ordered SnS$_{0.5}$Te$_{1.5}$ (space group P$\bar{3}$m1, no. 164) was studied in rev-vdW-DF2 (remark: doubtful), where its volume equals 28.9 Å³/atom.
Within DFT-PBEsol, EuPt$_{5}$ (space group P6/mmm, no. 191) is found to have an energy of formation of -0.59 eV/atom.
Within PBEsol+DMFT, CaNi2AlSi (space group I-4m2) is found to have a calculated band gap of 0.00 eV.
WIrCu$_{4}$ (space group F$\bar{4}$3m, no. 216) was studied in DFT (LDA) (remark: without LO-TO splitting), where its top optical phonon equals 451 cm-1.
Pb$_{2}$MgSe$_{3}$ (space group Immm, no. 71) (+3% (001) biaxial strain, out-of-plane dimension fixed) was studied in DFT-PBEsol, where its hole mass (harmonic mean over directions) equals 0.201 m_e, its energy relative to the unstrained cell equals 16.83 meV/atom and its mean in-plane stress, positive in tension equals 3.373 GPa.
Within DFT (r2SCAN), Ti2NbCu3 (space group Amm2) (remark: doubtful: it includes the strain energy of another functional's geometry) is found to have an energy of formation of 0.11 eV/atom.
Within hybrid DFT (HSE06), TiPtNi$_{2}$Al$_{4}$ (space group R3m, no. 160) is found to have a calculated band gap of 0.00 eV.
Within DFT (r2SCAN), a nanosheet of Sb$_{2}$S$_{3}$ (ε$_{xx}$ = +1.6%, other strain components zero, x ∥ shortest lattice vector) is found to have an ionization energy of 5.72 eV.